trigonal CoRe2O8 (space group P-3m1); r2SCAN+U+rVV10; absolute local spin moment on Co including SOC 2.62 μ_B; total ms (with SOC) 3.00 μB per formula unit
tetragonal Cs2TeBr2F4 (space group I4/mmm); r2SCAN+rVV10; calculated direct band gap with SOC 2.59 eV